Calculated properties

We ran r²SCAN on disodium dithionate (Na₂S₂O₆) (space group P3̄1m) and found that its energy offset between the first and second valence bands is 0.32 eV.
When Ba₃Ho₂WO₉ (space group P3̄m1) is calculated with r²SCAN, the energy offset between the first and second valence bands is 0.02 eV.
When LaAg(CO₃)₂ (space group C2/c) is calculated with r²SCAN, the energy offset between the first and second valence bands is 0.00 eV.
When Ca₂In₂S₅ (space group P3̄m1) is calculated with r2SCAN+rVV10, the energy offset between the first and second valence bands is 0.00 eV.
We ran r²SCAN on Na6ZnO4 (space group P63mc) and found that its energy offset between the first and second valence bands is 0.00 eV.
When Li2AlH5 (space group Cmcm) is calculated with r²SCAN, the energy offset between the first and second valence bands is 0.33 eV.
We ran r2SCAN+rVV10 on C₁₄H₁₅N₅S₂ (space group P1̄) and found that its energy offset between the first and second valence bands is 0.00 eV.
We ran r2SCAN+rVV10 on CsTaH₂Cl₈ (space group P1̄) and found that its energy offset between the first and second valence bands is 0.06 eV.
We ran r2SCAN+rVV10 on SrMgSe₂ (space group R3̄m) and found that its energy offset between the first and second valence bands is 0.14 eV.
We ran r²SCAN on hollandite titanium(IV) oxide and found that its energy offset between the first and second valence bands is 0.08 eV.
When CsAl₃P₆O₂₀ (space group Aea2) is calculated with r²SCAN, the energy offset between the first and second valence bands is 0.00 eV.
We ran r²SCAN on KAlF4 (space group P4/mbm) and found that its energy offset between the first and second valence bands is 0.00 eV.